Simulation summary

## Si (Ia-3), Pd substituting for Si, 1 in 64
r2SCAN meta-GGA results
lattice constant a: 6.638 Å
mean distance from the doped site to its 4 nearest neighbours: 2.389 Å
change in volume per atom: -0.425 %

## Ru3Sn7 (Im-3m), Pd substituting for Ru, 1 in 12
r2SCAN meta-GGA results
lattice constant a: 9.410 Å
mean distance from the doped site to its 9 nearest neighbours: 2.844 Å
change in volume per atom: 0.164 %

## sulvanite NbCu3Te4, Zr_Nb center, substituted fraction x = 1/4
r2SCAN meta-GGA results
lattice constant a: 5.973 Å
mean distance from the doped site to its 10 nearest neighbours: 2.891 Å
change in volume per atom: 0.558 %

## IrV9 (C2/m)
r2SCAN meta-GGA results
lattice constant a: 12.60 Å
lattice constant b: 4.245 Å
lattice constant c: 5.157 Å
density: 8.170 g/cm³
mean distance to the nearest neighbour: 2.527 Å
β of the conventional cell: 106.4 °

## MoWS2Se2 (P-6m2)
r2SCAN+D3(BJ) results
lattice constant a: 3.234 Å
lattice constant c: 12.68 Å

## TaScMgO5 (Amm2)
HSE06 hybrid DFT results
lattice constant a: 10.24 Å
lattice constant b: 3.871 Å
lattice constant c: 10.16 Å

## HgK2GeSe4 (I-42m), I_Se center, substituted fraction x = 1/16
r2SCAN meta-GGA results
lattice constant a: 8.099 Å
lattice constant c: 6.977 Å
mean distance from the doped site to its 2 nearest neighbours: 3.114 Å
change in volume per atom: 2.049 %

## Mg2BaO3 (Immm), Br_O center (6-fold site), with 16.7% bromine
r2SCAN meta-GGA results
lattice constant a: 3.639 Å
lattice constant b: 4.453 Å
lattice constant c: 11.43 Å
mean distance from the doped site to its 2 nearest neighbours: 2.559 Å
change in volume per atom: 16.70 %